{"compound": "alabandite (MnS)", "system": "neutral manganese vacancy (V_{Mn}), Mn-rich", "method": "r2SCAN+rVV10", "formation energy [eV]": 2.41}
{"compound": "Y3VO6", "space_group": "Cmc21, no. 36", "system": "neutral vanadium vacancy (Vac_{V}), V-rich", "method": "r2SCAN+U", "formation energy [eV]": 2.22}
{"compound": "ordered HgTe0.5S0.5", "space_group": "R3m, no. 160", "system": "neutral mercury vacancy (V_{Hg}), Hg-rich", "method": "r2SCAN+rVV10", "formation energy [eV]": 0.87}
{"compound": "Lu2MnTiO6", "space_group": "P21/c", "system": "neutral O vacancy, O-rich", "method": "r2SCAN+U", "formation energy [eV]": 6.42}
{"compound": "PtSnO4", "space_group": "Cmmm, no. 65", "system": "neutral oxygen vacancy (V_{O}), O-rich", "method": "HSE06", "formation energy [eV]": 3.04}
{"compound": "alpha-FeB2O4", "system": "neutral oxygen vacancy (V_{O}), O-rich", "method": "r²SCAN", "formation energy [eV]": 6.12}
{"compound": "Zr3CN2", "space_group": "P-3m1, no. 164", "system": "neutral nitrogen vacancy (V_{N}), N-rich", "method": "r²SCAN", "formation energy [eV]": 3.59}
{"compound": "CaBeO2", "space_group": "I-42d, no. 122", "system": "neutral oxygen vacancy (V_{O}), O-rich", "method": "r²SCAN", "formation energy [eV]": 7.22}